DFT results

According to r²SCAN, olivine-type Mg2SiS4 in Pnma has a minimum direct band gap in r2SCAN (starting point of the model) of 3.46 eV.